Computed values

formula & system & functional & remark & ΔE_pot(t = 1.3 fs) [eV] & ΔE_pot(t = 10.3 fs) [eV] & ΔE_pot(t = 19.3 fs) [eV] & ΔE_pot(t = 28.3 fs) [eV] & ΔE_pot(t = 40.3 fs) [eV] & ΔE_pot(t = 80.8 fs) [eV] \\
\hline
a-SiO2 surface at a free OH coverage of 1.4 per nm² & one impact of a neutral 25 eV Kr atom, incident along the normal, aimed at a point 0.1 Å from the highest Si atom, on a line that passes 1.28 Å from O at the top and 1.96 Å from H 0.1 Å above the top, slab at 0 K, depths below the host's highest atom, negative above it & r²SCAN molecular dynamics & the total energy wasn't well conserved; one trajectory, not a mean; a learned potential made the glass & -0.02 & 0.16 & 1.53 & 4.76 & 10.77 & 13.01 \\